Simulation summary

HISS predicts that an H-decorated N dangling bond with two Si neighbours near the interface of Si3N4 on the polar surfaces of GaN (amorphous Si3N4 on GaN(0001) (Ga face), interface no. 1, 2.7 Å from the interface into the Si3N4) (remark: one site in one model; shallow levels aren't counted; a lower structure may be missing; a form with H as a separate proton is probably lower) has a lowest-energy charge state over the entire GaN bandgap of 0.00 e.